KAgInCl6 (C2), (100) surface, 3.5 Å film | HSE06 hybrid DFT | computed energy gap 0.00 eV